formula & symmetry & system & functional & average outward displacement of the defect's nearest neighbors [Å] & maximum atomic displacement in the host lattice [Å] \\
\hline
rock-salt barium telluride & - & neutral vacant Te site, supercell of 32 atoms & DFT (PBE) & 0.065 & 0.065 \\
ordered Hf₀.₈Ti₀.₂S₂ & P-1 & neutral vacant S site (site 2 of 5), supercell of 30 atoms & PBE+D3(BJ) & 0.292 & 0.347 \\
Ge6 S3 Se2 Te1 & P3m1 & neutral Te-on-Se antisite (site 1 of 2), supercell of 36 atoms & DFT (PBEsol) & 0.087 & 0.130 \\
osmium diselenide (OsSe₂) & Pa-3 & neutral Os-on-Se antisite, supercell of 24 atoms & r2SCAN meta-GGA & -0.072 & 0.095 \\